DFT results

According to PBEsol at r2SCAN's lattice, a nearest-neighbor Ti_Mg–H_i pair in periclase (MgO) (charge state +1, C_3v symmetry) has a H–Ti bond length at the defect of 1.571 angstrom.